Compound & Symmetry & System & Method & Result \\
\hline
calcium zirconium nitride CaZrN2 & R-3m, rhombohedral & - & DFT-r2SCAN & maximum directional lattice thermal conductivity at room temperature from the Boltzmann transport equation with r2SCAN 14.72 W/(m·K) \\
zinc blende ZnS & - & - & r2SCAN+rVV10 & maximum directional lattice thermal conductivity at room temperature from the Boltzmann transport equation with r2SCAN 38.61 W/(m·K) \\
indium gallium tin oxide InGaSnO5 & P2/m, monoclinic & - & DFT-r2SCAN & maximum directional lattice thermal conductivity at room temperature from the Boltzmann transport equation with r2SCAN 24.47 W/(m·K); r2SCAN gain in phonon thermal conductivity at room temperature with all elements monoisotopic 1.14 % \\
ZnCu2SiSe3S & Cm, monoclinic & - & DFT-r2SCAN & maximum directional lattice thermal conductivity at room temperature from the Boltzmann transport equation with r2SCAN 5.62 W/(m·K) \\
matlockite-type barium hydride chloride & - & - & DFT-r2SCAN & maximum directional lattice thermal conductivity at room temperature from the Boltzmann transport equation with r2SCAN 4.12 W/(m·K) \\
Ga4HgAs4Se & R3m, rhombohedral & - & DFT-r2SCAN & maximum directional lattice thermal conductivity at room temperature from the Boltzmann transport equation with r2SCAN 5.52 W/(m·K) \\
magnesium cadmium telluride Mg2CdTe3 & Cc, monoclinic & - & r2SCAN+rVV10 & maximum directional lattice thermal conductivity at room temperature from the Boltzmann transport equation with r2SCAN 4.84 W/(m·K) \\
zinc silicate-II & - & - & r2SCAN+rVV10 & maximum directional lattice thermal conductivity at room temperature from the Boltzmann transport equation with r2SCAN 10.63 W/(m·K) \\
scheelite-type scandium vanadate & I41/a, tetragonal & - & DFT-r2SCAN & maximum directional lattice thermal conductivity at room temperature from the Boltzmann transport equation with r2SCAN 6.11 W/(m·K) \\
sodium platinum sulfide Na2PtS2 & Cmc21, orthorhombic & - & r2SCAN+rVV10 & maximum directional lattice thermal conductivity at room temperature from the Boltzmann transport equation with r2SCAN 7.16 W/(m·K) \\
AgCuIn10S16 & P-4m2 & - & DFT-r2SCAN & maximum directional lattice thermal conductivity at room temperature from the Boltzmann transport equation with r2SCAN 2.53 W/(m·K) \\
InNbO4 & P2/c & - & DFT-r2SCAN & maximum directional lattice thermal conductivity at room temperature from the Boltzmann transport equation with r2SCAN 12.34 W/(m·K) \\
NaGe3P3 & Pmc21, orthorhombic & - & DFT-r2SCAN & maximum directional lattice thermal conductivity at room temperature from the Boltzmann transport equation with r2SCAN 10.06 W/(m·K) \\
MgHgTe2 & I-42d & temperature: 300 & r2SCAN+rVV10 & maximum directional lattice thermal conductivity at room temperature from the Boltzmann transport equation with r2SCAN 0.68 W/(m·K); isotope-pure κph at room temperature, averaged over directions (BTE, r2SCAN) 0.68 W/(m·K); four-phonon scattering fraction for heat-carrying modes at room temperature from the Boltzmann transport equation with r2SCAN 35.4 %; phonon MFP at 50% of cumulative κL at room temperature from the Boltzmann transport equation with r2SCAN 21.5 nm; lattice thermal conductivity κa at room temperature from r2SCAN BTE calculations 0.66 W/(m·K); lattice thermal conductivity along the b axis at room temperature (BTE, r2SCAN) 0.66 W/(m·K) \\
Cd2SeS & P3m1, trigonal & - & DFT-r2SCAN & maximum directional lattice thermal conductivity at room temperature from the Boltzmann transport equation with r2SCAN 8.08 W/(m·K) \\
CdZn2O3 & Cmc21 & temperature: 300 & DFT-r2SCAN & maximum directional lattice thermal conductivity at room temperature from the Boltzmann transport equation with r2SCAN 13.52 W/(m·K); isotope-pure κph at room temperature, averaged over directions (BTE, r2SCAN) 12.03 W/(m·K); four-phonon scattering fraction for heat-carrying modes at room temperature from the Boltzmann transport equation with r2SCAN 10.7 %; phonon MFP at 50% of cumulative κL at room temperature from the Boltzmann transport equation with r2SCAN 62.7 nm; lattice thermal conductivity κa at room temperature from r2SCAN BTE calculations 9.90 W/(m·K); lattice thermal conductivity along the b axis at room temperature (BTE, r2SCAN) 11.20 W/(m·K) \\
TaLiTeO6 & P-31c, trigonal & temperature: 300 & DFT-r2SCAN & maximum directional lattice thermal conductivity at room temperature from the Boltzmann transport equation with r2SCAN 17.64 W/(m·K); isotope-pure κph at room temperature, averaged over directions (BTE, r2SCAN) 12.90 W/(m·K); four-phonon scattering fraction for heat-carrying modes at room temperature from the Boltzmann transport equation with r2SCAN 3.4 %; phonon MFP at 50% of cumulative κL at room temperature from the Boltzmann transport equation with r2SCAN 55.6 nm; lattice thermal conductivity κa at room temperature from r2SCAN BTE calculations 10.39 W/(m·K); lattice thermal conductivity along the b axis at room temperature (BTE, r2SCAN) 10.39 W/(m·K) \\
cubic cadmium peroxide & - & - & DFT-r2SCAN & maximum directional lattice thermal conductivity at room temperature from the Boltzmann transport equation with r2SCAN 9.78 W/(m·K); r2SCAN gain in phonon thermal conductivity at room temperature with all elements monoisotopic 1.8 % \\
lithium scandate & R-3m, rhombohedral & - & DFT-r2SCAN & maximum directional lattice thermal conductivity at room temperature from the Boltzmann transport equation with r2SCAN 6.03 W/(m·K) \\
In5CuSe4S4 & P-42m, tetragonal & - & DFT-r2SCAN & maximum directional lattice thermal conductivity at room temperature from the Boltzmann transport equation with r2SCAN 4.45 W/(m·K) \\
lithium zinc tungsten oxide Li2Zn2W2O9 & P-3c1, trigonal & - & r2SCAN+rVV10 & maximum directional lattice thermal conductivity at room temperature from the Boltzmann transport equation with r2SCAN 2.01 W/(m·K) \\
SnZnAsP & I212121, orthorhombic & - & r2SCAN+rVV10 & maximum directional lattice thermal conductivity at room temperature from the Boltzmann transport equation with r2SCAN 25.98 W/(m·K) \\
sodium silicide & C2/c, monoclinic & - & DFT-r2SCAN & maximum directional lattice thermal conductivity at room temperature from the Boltzmann transport equation with r2SCAN 0.94 W/(m·K) \\
calcium aluminum arsenide CaAl2As2 & R-3m, rhombohedral & - & DFT-r2SCAN & maximum directional lattice thermal conductivity at room temperature from the Boltzmann transport equation with r2SCAN 14.77 W/(m·K) \\